First-principles data

[r2SCAN] intermetallic MgRuSn₂ (No. 63), (010) facet (remark: on (010), C next to Mg, O to Mg and Sn): ΔE‡_diss(CO₂*, r²SCAN) = 1.30 eV, r2SCAN CO₂(g) dissociative chemisorption barrier = 0.219 eV, r²SCAN co-adsorption energy of adjacent CO₂ fragments = -0.55 eV, transition-state (TS) energy for CO₂ splitting at the r2SCAN level = 0.22 eV
[r2SCAN] lithium copper gallium telluride LiCuGa₂Te₄ (No. 82), (100) facet (remark: on (100), C next to Cu, O to Li and Te): ΔE‡_diss(CO₂*, r²SCAN) = 2.15 eV, r2SCAN CO₂(g) dissociative chemisorption barrier = 1.712 eV, r²SCAN co-adsorption energy of adjacent CO₂ fragments = 1.26 eV, transition-state (TS) energy for CO₂ splitting at the r2SCAN level = 1.71 eV
[r2SCAN] calcium nickel nitride (No. 131), (001) facet (remark: on (001), C next to Ca, N and Ni, O to Ca and Ni): ΔE‡_diss(CO₂*, r²SCAN) = 1.33 eV, transition-state (TS) energy for CO₂ splitting at the r2SCAN level = -0.36 eV